DFT results

At the PET-OMAD-S (machine-learned potential) level, the diamond cubic Sn (110) surface (11.5 Å thick hydrogen-passivated film) shows a surface formation energy with respect to the bulk and H2 molecules of 0.498 J/m^2. According to PBE+D3(BJ), TaMoSe4 [Cm] has a heat of formation of -0.7 eV atom⁻¹. According to DFT (r2SCAN), CeIr3 [No. 166] (remark: doubtful: the average over energy may be far from the value at the Fermi level itself, and can even change the other way) has a density of electronic states g(E) within roughly 0.4 eV on either side of the Fermi level of 1.388 states/eV per atom. At the HSE06@PBE level, the (100) surface of HfO2 [Pca21] (7.9 Å film) shows a valence band maximum below the vacuum level of 8.3 eV.